rev-vdW-DF2 run on Cu(111) with adsorbed CF2C(O)CCO finished: shortest C–Cu bond length between adsorbate and surface = 2.00 Å, max. O-C bond length (adsorbate) = 1.21 Å, longest C-C bond length in the adsorbate = 1.54 Å, max. C-F bond length (adsorbate) = 1.41 Å